We ran HSE06 on r2SCAN+rVV10 geometries on Ca-Ti co-doped h-BN-like AlN (16.7% Ca, 16.7% Ti of cation sites), constrained to be planar (stress-free, one quasi-random Al32Ca8Ti8N48 cell) (remark: not checked against measurements) and found that its highest filled level relative to the wurtzite phase's (aligned at the anions) is 0.45 eV and its lowest empty level relative to the wurtzite phase's (aligned at the anions) is -0.52 eV.
When cubic rocksalt (B1) ZnO with 8.33% strontium substitution on the cation sublattice (stress-free, one quasi-random Zn44Sr4O48 cell) is calculated with HSE06 on r2SCAN+rVV10 geometries (remark: not checked against measurements), the highest filled level relative to the wurtzite phase's (aligned at the anions) is 0.04 eV and the lowest empty level relative to the wurtzite phase's (aligned at the anions) is 0.22 eV.
When rock salt GaN with Sc on 29.2% of the cation sites (stress-free, one quasi-random Ga34Sc14N48 cell) is calculated with HSE06 on r2SCAN+rVV10 geometries (remark: not checked against measurements), the highest filled level relative to the wurtzite phase's (aligned at the anions) is 0.61 eV and the lowest empty level relative to the wurtzite phase's (aligned at the anions) is 0.04 eV.
When rock salt Al0.75Sc0.25N with Si on 12.5% of the cation sites and compensating vacancies on 4.17% of the cation sites (stress-free, one quasi-random Al28Sc12Si6N48 cell) is calculated with HSE06 on r2SCAN+rVV10 geometries (remark: not checked against measurements), the highest filled level relative to the wurtzite phase's (aligned at the anions) is -0.03 eV and the lowest empty level relative to the wurtzite phase's (aligned at the anions) is -0.95 eV.
When rock salt AlN (stress-free) is calculated with HSE06 on r2SCAN+rVV10 geometries (remark: not checked against measurements), the highest filled level relative to the wurtzite phase's (aligned at the anions) is 0.90 eV and the lowest empty level relative to the wurtzite phase's (aligned at the anions) is 1.38 eV.
We ran HSE06 on r2SCAN+rVV10 geometries on planar-constrained hexagonal h-Ga$_{0.75}$Sc$_{0.25}$N with 12.5% of the cations replaced by La (stress-free, one quasi-random Ga30Sc12La6N48 cell) (remark: not checked against measurements) and found that its highest filled level relative to the wurtzite phase's (aligned at the anions) is 0.47 eV and its lowest empty level relative to the wurtzite phase's (aligned at the anions) is -0.11 eV.
When rock salt GaN with Zn on 16.7% of the cation sites and Nb on 8.33% of the cation sites (stress-free, one quasi-random Ga36Zn8Nb4N48 cell) is calculated with HSE06 on r2SCAN+rVV10 geometries (remark: not checked against measurements), the highest filled level relative to the wurtzite phase's (aligned at the anions) is -0.22 eV and the lowest empty level relative to the wurtzite phase's (aligned at the anions) is -0.22 eV.
We ran HSE06 on r2SCAN+rVV10 geometries on B1-phase Al$_{0.67}$Sc$_{0.33}$N with Mg occupying 2.08% and Ti occupying 2.08% of cation sites (stress-free, one quasi-random Al30Sc16TiMgN48 cell) (remark: not checked against measurements) and found that its highest filled level relative to the wurtzite phase's (aligned at the anions) is 1.08 eV and its lowest empty level relative to the wurtzite phase's (aligned at the anions) is -0.96 eV.
We ran HSE06 on r2SCAN+rVV10 geometries on cubic rocksalt (B1) AlN with 25% indium substitution on the cation sublattice (stress-free, one quasi-random Al36In12N48 cell) (remark: not checked against measurements) and found that its highest filled level relative to the wurtzite phase's (aligned at the anions) is 0.21 eV and its lowest empty level relative to the wurtzite phase's (aligned at the anions) is 1.27 eV.
We ran HSE06 on r2SCAN+rVV10 geometries on zincblende Al$_{0.67}$Sc$_{0.33}$N with 6.25% Si and 2.08% charge-compensating vacancies on the cation sublattice (stress-free, one quasi-random Al28Sc16Si3N48 cell) (remark: not checked against measurements) and found that its highest filled level relative to the wurtzite phase's (aligned at the anions) is 0.14 eV and its lowest empty level relative to the wurtzite phase's (aligned at the anions) is -0.64 eV.
When zinc blende AlN with B on 12.5% of the cation sites and Y on 12.5% of the cation sites (stress-free, one quasi-random Al36B6Y6N48 cell) is calculated with HSE06 on r2SCAN+rVV10 geometries (remark: not checked against measurements), the highest filled level relative to the wurtzite phase's (aligned at the anions) is 0.00 eV and the lowest empty level relative to the wurtzite phase's (aligned at the anions) is -0.46 eV.
We ran HSE06 on r2SCAN+rVV10 geometries on h-BN-like Al$_{0.75}$Sc$_{0.25}$N with 18.8% Ge and 6.25% compensating vacancies on the cation sublattice, constrained to be planar (stress-free, one quasi-random Al24Sc12Ge9N48 cell) (remark: not checked against measurements) and found that its highest filled level relative to the wurtzite phase's (aligned at the anions) is 0.49 eV and its lowest empty level relative to the wurtzite phase's (aligned at the anions) is 0.10 eV.
When ZB Al$_{0.67}$Sc$_{0.33}$N containing 16.7% boron (cation basis) (stress-free, one quasi-random Al24Sc16B8N48 cell) is calculated with HSE06 on r2SCAN+rVV10 geometries (remark: not checked against measurements), the highest filled level relative to the wurtzite phase's (aligned at the anions) is 0.33 eV and the lowest empty level relative to the wurtzite phase's (aligned at the anions) is -0.31 eV.
When ZB AlN containing 25% erbium (cation basis) (stress-free, one quasi-random Al36Er12N48 cell) is calculated with HSE06 on r2SCAN+rVV10 geometries (remark: not checked against measurements; 4f levels left out), the highest filled level relative to the wurtzite phase's (aligned at the anions) is -0.10 eV and the lowest empty level relative to the wurtzite phase's (aligned at the anions) is -0.39 eV.
When planar-constrained hexagonal h-GaN with 33.3% of the cations replaced by Y (stress-free, one quasi-random Ga32Y16N48 cell) is calculated with HSE06 on r2SCAN+rVV10 geometries (remark: not checked against measurements), the highest filled level relative to the wurtzite phase's (aligned at the anions) is 0.71 eV and the lowest empty level relative to the wurtzite phase's (aligned at the anions) is -0.10 eV.
When layered hexagonal (held flat) GaN with Hf on 18.8% of the cation sites and compensating vacancies on 6.25% of the cation sites (stress-free, one quasi-random Ga36Hf9N48 cell) is calculated with HSE06 on r2SCAN+rVV10 geometries (remark: not checked against measurements), the highest filled level relative to the wurtzite phase's (aligned at the anions) is -0.59 eV and the lowest empty level relative to the wurtzite phase's (aligned at the anions) is -0.05 eV.
We ran HSE06 on r2SCAN+rVV10 geometries on B1-phase ZnO with Na occupying 4.17% and Sc occupying 4.17% of cation sites (stress-free, one quasi-random Zn44Na2Sc2O48 cell) (remark: not checked against measurements) and found that its highest filled level relative to the wurtzite phase's (aligned at the anions) is 0.03 eV and its lowest empty level relative to the wurtzite phase's (aligned at the anions) is 0.29 eV.
When B1-phase GaN with Zn occupying 33.3% and Nb occupying 16.7% of cation sites (stress-free, one quasi-random Ga24Zn16Nb8N48 cell) is calculated with HSE06 on r2SCAN+rVV10 geometries (remark: not checked against measurements), the highest filled level relative to the wurtzite phase's (aligned at the anions) is -0.62 eV and the lowest empty level relative to the wurtzite phase's (aligned at the anions) is -0.33 eV.
We ran HSE06 on r2SCAN+rVV10 geometries on planar-constrained hexagonal h-AlN with 4.17% of the cations replaced by Er (stress-free, one quasi-random Al46Er2N48 cell) (remark: not checked against measurements; 4f levels left out) and found that its highest filled level relative to the wurtzite phase's (aligned at the anions) is 1.25 eV and its lowest empty level relative to the wurtzite phase's (aligned at the anions) is 0.26 eV.
We ran HSE06 on r2SCAN+rVV10 geometries on B3-type GaN with cation-site occupancies of 16.7% Ca and 16.7% Si (stress-free, one quasi-random Ga32Ca8Si8N48 cell) (remark: not checked against measurements) and found that its highest filled level relative to the wurtzite phase's (aligned at the anions) is -0.15 eV and its lowest empty level relative to the wurtzite phase's (aligned at the anions) is -0.10 eV.
When zinc blende Al0.67Sc0.33N with compensating vacancies on 2.08% of the cation sites and compensating vacancies on 2.08% of the N sites (stress-free, one quasi-random Al31Sc16N47 cell) is calculated with HSE06 on r2SCAN+rVV10 geometries (remark: not checked against measurements), the highest filled level relative to the wurtzite phase's (aligned at the anions) is 0.51 eV and the lowest empty level relative to the wurtzite phase's (aligned at the anions) is -0.32 eV.
When planar-constrained hexagonal h-Ga$_{0.75}$Sc$_{0.25}$N with 16.7% of the cations replaced by B (stress-free, one quasi-random Ga28Sc12B8N48 cell) is calculated with HSE06 on r2SCAN+rVV10 geometries (remark: not checked against measurements), the highest filled level relative to the wurtzite phase's (aligned at the anions) is 0.16 eV and the lowest empty level relative to the wurtzite phase's (aligned at the anions) is -0.32 eV.
We ran HSE06 on r2SCAN+rVV10 geometries on rock salt AlN with Zn on 16.7% of the cation sites and Si on 16.7% of the cation sites (stress-free, one quasi-random Al32Zn8Si8N48 cell) (remark: not checked against measurements) and found that its highest filled level relative to the wurtzite phase's (aligned at the anions) is 0.15 eV and its lowest empty level relative to the wurtzite phase's (aligned at the anions) is 0.44 eV.
We ran HSE06 on r2SCAN+rVV10 geometries on layered hexagonal (held flat) Al0.75Sc0.25N with Be on 18.8% of the cation sites and compensating vacancies on 6.25% of the N sites (stress-free, one quasi-random Al27Sc12Be9N45 cell) (remark: not checked against measurements) and found that its highest filled level relative to the wurtzite phase's (aligned at the anions) is 0.72 eV and its lowest empty level relative to the wurtzite phase's (aligned at the anions) is 0.28 eV.
When ZB GaN containing 25% dysprosium (cation basis) (stress-free, one quasi-random Ga36Dy12N48 cell) is calculated with HSE06 on r2SCAN+rVV10 geometries (remark: not checked against measurements; 4f levels left out), the highest filled level relative to the wurtzite phase's (aligned at the anions) is -0.04 eV and the lowest empty level relative to the wurtzite phase's (aligned at the anions) is -0.15 eV.
We ran HSE06 on r2SCAN+rVV10 geometries on rock salt GaN with Zn on 4.17% of the cation sites and O on 4.17% of the anion sites (stress-free, one quasi-random Ga46Zn2N46O2 cell) (remark: not checked against measurements) and found that its highest filled level relative to the wurtzite phase's (aligned at the anions) is 0.16 eV and its lowest empty level relative to the wurtzite phase's (aligned at the anions) is -1.00 eV.
When layered hexagonal (held flat) AlN with Li on 4.17% of the cation sites and V on 4.17% of the cation sites (stress-free, one quasi-random Al44Li2V2N48 cell) is calculated with HSE06 on r2SCAN+rVV10 geometries (remark: not checked against measurements), the highest filled level relative to the wurtzite phase's (aligned at the anions) is 0.55 eV and the lowest empty level relative to the wurtzite phase's (aligned at the anions) is -0.25 eV.
We ran HSE06 on r2SCAN+rVV10 geometries on ZB GaN containing 25% lanthanum (cation basis) (stress-free, one quasi-random Ga36La12N48 cell) (remark: not checked against measurements) and found that its highest filled level relative to the wurtzite phase's (aligned at the anions) is 0.01 eV and its lowest empty level relative to the wurtzite phase's (aligned at the anions) is -0.08 eV.
When layered hexagonal (held flat) Al0.83Sc0.17N with Lu on 2.08% of the cation sites (stress-free, one quasi-random Al39Sc8LuN48 cell) is calculated with HSE06 on r2SCAN+rVV10 geometries (remark: not checked against measurements), the highest filled level relative to the wurtzite phase's (aligned at the anions) is 1.35 eV and the lowest empty level relative to the wurtzite phase's (aligned at the anions) is -0.32 eV.
When cubic rocksalt (B1) Al$_{0.75}$Sc$_{0.25}$N with 4.17% gadolinium substitution on the cation sublattice (stress-free, one quasi-random Al34Sc12Gd2N48 cell) is calculated with HSE06 on r2SCAN+rVV10 geometries (remark: not checked against measurements; 4f levels left out), the highest filled level relative to the wurtzite phase's (aligned at the anions) is 1.23 eV and the lowest empty level relative to the wurtzite phase's (aligned at the anions) is -0.92 eV.
We ran HSE06 on r2SCAN+rVV10 geometries on cubic rocksalt (B1) Ga$_{0.75}$Sc$_{0.25}$N with 8.33% boron substitution on the cation sublattice (stress-free, one quasi-random Ga32Sc12B4N48 cell) (remark: not checked against measurements) and found that its highest filled level relative to the wurtzite phase's (aligned at the anions) is -0.22 eV and its lowest empty level relative to the wurtzite phase's (aligned at the anions) is -0.04 eV.
When cubic rocksalt (B1) ZnO with 16.7% beryllium substitution on the cation sublattice (stress-free, one quasi-random Zn40Be8O48 cell) is calculated with HSE06 on r2SCAN+rVV10 geometries (remark: not checked against measurements), the highest filled level relative to the wurtzite phase's (aligned at the anions) is 0.04 eV and the lowest empty level relative to the wurtzite phase's (aligned at the anions) is 0.09 eV.